Calculated properties

formula; case; method; remark; per-atom dissociation energy of the supported cluster into isolated adatoms [eV]; formation energy per metal atom (reference: bulk metal) [eV]
cluster of 2 ruthenium atoms on the tungsten (110) surface with half a monolayer of oxygen ordered (2×1) in threefold hollow sites; lowest form found, including any reaction with the surface; PBEsol; "the same calculation in r2SCAN+rVV10 missed its lab check; may include a change of the surface itself; it reacts with the surface, and a lower structure may well be missing"; 0.08; 1.21